Computed values

[HSE] interstitial oxygen in amorphous indium gallium oxide (In:Ga = 1:5), at a site where it rests at charge 0 as a peroxide ion, with O bonded to Ga at 1.86 Å, Ga at 2.35 Å, and O bonded to Ga at 2.04 Å, Ga at 2.19 Å, In at 2.32 Å (remark: a learned potential made the glass; not checked against measurements, and a related check on crystals missed; one site in one model; includes a lasting rearrangement of the glass): (0/2−) CTL above the VBM = 1.90 eV
[DD-RSH-CAM + a hydrogenic model with r2SCAN's band mass] BiSbTe3 [P2/m], Cu on Bi's site, an ordered alloy (remark: an unsure finite-size correction; spin-orbit coupling matters here, and is left out; less sure for a partly filled d or f shell; this method missed its lab check): (0/−) CTL above the VBM = 0.00 eV, (0/−) CTL below the CBM = 0.47 eV, (−/2−) CTL above the VBM = 0.00 eV, (−/2−) CTL below the CBM = 0.47 eV
[G0W0 from r2SCAN + r2SCAN relaxation energies] rhombohedral YOF [R-3m], As on O's site (remark: an unsure finite-size correction; the host's gap may be too narrow; not converged with the cell's size; not checked against measurements): (5+/3+) CTL above the VBM = 2.91 eV
[DD-RSH-CAM] CdTe, hydrogen at an interstitial site (remark: spin-orbit coupling matters here, and is left out; this method missed its lab check): (+/−) CTL above the VBM = 1.45 eV, (+/−) CTL below the CBM = 0.51 eV